crystal & space group & functional & shear elastic modulus [GPa] & Young's modulus [GPa] \\
\hline
ordered MgTe$_{0.5}$Se$_{0.5}$ & I$\bar{4}$2d & r2SCAN+rVV10 & 15 & 41 \\
SrZn$_{4}$Se$_{5}$ & P2$_{1}$3 & r²SCAN & 25 & 63 \\